{"compound": "bare TiN(100) surface", "system": "Cl atom (bonded to Ti of the surface; one of 2 alike) of reacted Cl2 (split into 2 × Cl (on Ti)), coverage 0.86 per nm²", "method": "RPBE ΔSCF on r2SCAN+rVV10 geometries", "remark": "not checked against measurements; other products may be lower", "change in Cl 2p3/2 binding energy from that of Cl bonded to Cl in Cl2 vapour, after adding the surface's pre-adsorption work function [eV]": -7.22}
{"compound": "gas-phase dissociation Ni(MeCp)(OH) → Ni(MeCp) + OH", "method": "r2SCAN-D4//ωB97X-D3(BJ)", "remark": "not checked against measurements", "BDE at 0 K [eV]": 4.42}
{"compound": "gaseous W(CO)4(NH3)⁻", "system": "anion of: amminetetracarbonyltungsten", "method": "ωB97M-V//ωB97X-D3(BJ)", "lowest-energy spin multiplicity": 2}
{"compound": "*RuOF4 → *RuOF3 + *F over Ru(0001)", "method": "optB88-vdW//rev-vdW-DF2", "remark": "the same calculation in rev-vdW-DF2 missed its lab check", "Ea from the adsorbed reactant [eV]": 0.24, "Ea,app (from the gas-phase reactant) [eV]": -4.45}
{"compound": "the gas-phase protolysis TiCl4 + HCOOH → Ti(HCOO)Cl3 + HCl", "method": "PBE0-D3(BJ) on a saddle from the learned potential OrbMol-v2", "remark": "not checked against measurements; DFT didn't confirm this saddle", "singlet TS electronic energy with respect to the isolated reactants [kJ mol⁻¹]": 15.2}
{"compound": "bare Ru(0001) against SiOCH (modelled by methylated amorphous SiO2 with 2.8 Si-CH3 and 1.4 OH per nm²)", "system": "initial uptake of bis(ethylcyclopentadienyl)ruthenium after the inhibitor (dimethylamino)trimethylsilane (100 Pa; a layer with a one-molecule gap in each cell wherever it stays, which leaves SiOCH with none), precursor at 10 Pa", "method": "transition-state theory on r2SCAN+rVV10 (no better than guessing on published processes)", "remark": "this method missed its lab check on sticking probabilities; first steps on ideal surfaces, not a film's selectivity; one patch of a glass that a learned potential made; the slab may have a lower form; this approach missed its lab check on selectivity; uptake on Ru(0001) may be too high; uptake on SiOCH may be too high", "log10 of the Ru(0001)/SiOCH uptake rate ratio at 250 °C": 18.6, "log10 of the Ru(0001)/SiOCH uptake rate ratio at 350 °C": 15.6}
{"compound": "diffusion of the Si self-interstitial along the (101) twin boundary in MnP-type NiSi", "method": "RPBE", "remark": "not checked against measurements; the defect's lowest form includes an antisite, and might come apart", "segregation energy relative to the same defect in bulk NiSi (negative = favourable) [eV]": -2.63}
{"compound": "amorphous In-Ga-Zn oxide (In:Ga:Zn = 2:1:2)", "system": "Zn atom (neighbours O at 1.92, 1.92, 2.02 and 2.09 Å; nearest metal Zn at 2.98 Å; 2.65 Å from the defect) at interstitial H (charge +1; as a hydroxyl; nearest metals In at 2.6 Å, Zn at 2.7 Å, In at 2.7 Å, In at 2.7 Å and In at 2.8 Å)", "method": "HSE06 ΔSCF on r2SCAN geometries", "remark": "not checked against measurements; a learned potential made the glass; without the cell's charged background, about 0.2 eV higher per unit of positive charge", "Zn 2p core-level binding energy shift relative to the Zn average in the defect-free film [eV]": 0.18}
{"compound": "cubic SrTiO3", "space_group": "Pm-3m", "system": "Mo on Ti's site", "method": "DFT-HSE06", "dNN(Mo–O) at q = +2 [Å]": 1.90, "off-center displacement of Mo (charge state +2) [Å]": 0.00, "dNN(Mo–O) at q = +1 [Å]": 1.87, "off-center displacement of Mo (charge state +1) [Å]": 0.00, "dNN(Mo–O) at q = 0 [Å]": 1.97, "off-center displacement of Mo (charge state 0) [Å]": 0.00}
{"compound": "interstitial hydrogen near the interface between amorphous HfO2 and the underlying amorphous InGa3Zn2O8", "system": "0.2 Å into the amorphous InGa3Zn2O8 from interface 1, bonded to 1 O at charge +1, bonded to 1 Hf + 1 Zn at charge -1", "method": "TASK", "remark": "one site in one model; a metastable level in HSE06; the same calculation in HSE06 missed its lab check", "0/-1 trap level above the valence band edge of amorphous InGa3Zn2O8 [eV]": 1.41}
{"compound": "clean W(110)", "system": "ordered monolayer of the carboxylic acid C7H6O2 (R-COOH → RCOO* + ½ H2, R = phenyl), 4.04 molecules per nm², 2 per cell", "method": "BEEF-vdW on rev-vdW-DF2 geometries", "remark": "this kind of calculation missed its lab check; such changes were mostly too negative", "work function shift relative to the uncoated surface [eV]": -1.90}
{"compound": "gas-phase oxidative addition Rh(C2H4)(acac) + NH3 → RhH(C2H4)(acac)(NH2)", "system": "acac: acetylacetonate", "method": "PW6B95-D3(BJ)//ωB97X-D3(BJ)", "remark": "the same calculation in ωB97M-V missed its lab check on activation energies", "activation enthalpy at 298 K relative to the separated reactants on the singlet surface [kJ mol⁻¹]": 11.4}